Simulation summary

the Ta₂Si(100) surface (space group Pnma) (10.1-Å-thick slab) was studied in HSE06, where its theoretical band gap equals 0.0 eV. Measurements on bulk Ta2Si (I4/mcm) find a band gap of 0 eV (metallic, no gap). Within HISS, CdAt3 (space group C2) is found to have a theoretical widest band gap in the vicinity of the Fermi level of 2.609 eV and a theoretical energy gap between occupied and unoccupied states of 2.609 eV. Within EAM (force field), the CoPt₂Ni₃(11-20) surface (space group P3m1) (6.6-Å-thick slab) is found to have a surface energy σ of 2.4 J m⁻². Within HSE06, manganese at the iron position (MnFe) in YFeIrSi₂ (space group I-4m2) (substituted fraction x = 1/5) is found to have a D(E) averaged from about 0.4 eV below to about 0.4 eV above E_F of 0.285 states/eV per atom, an electron spin polarization in an energy window around E_F of -13.96 %, a cell spin magnetic moment of 4.6 μB and a largest local magnetic moment (spin contribution) of 3.692 μB. Within PBEsol, rhenium at the osmium position (ReOs) in CsK₂OsO₄ (space group I-4m2) (substituted fraction x = 1/4) is found to have a largest local magnetic moment (spin contribution) of 0.425 μB. A slab model of the (101) surface of Sr₂YCu₃O₆ (slab thickness of about 11 Å, indexed in the ordered cell, Cu atoms nearest the surface replaced with Ag) was studied in r²SCAN (remark: doubtful), where its D(E) averaged from about 0.2 eV below to about 0.2 eV above E_F equals 0.297 states/eV per atom. RbScF₂Cl₂ (space group P4/mmm) was studied in LDA, where its Voigt–Reuss–Hill shear modulus equals 27.12 GPa, its VRH-averaged elastic modulus E equals 69.56 GPa, its single-crystal elastic constant C11 equals 151.3 GPa, its single-crystal elastic constant C12 equals 16.20 GPa, its single-crystal elastic constant C13 equals 19.14 GPa and its single-crystal elastic constant C33 equals 84.42 GPa. Cadmium at the lithium position (CdLi) in Li₂H₆PtO₆ (space group P-3) (substituted fraction x = 1/6) was studied in r2SCAN+D3(BJ), where its a equals 5.459 Å, its c-axis lattice parameter equals 4.414 Å, its mean distance between the dopant and its 6 nearest neighbours equals 2.262 Å and its change in average atomic volume equals 6.400 %.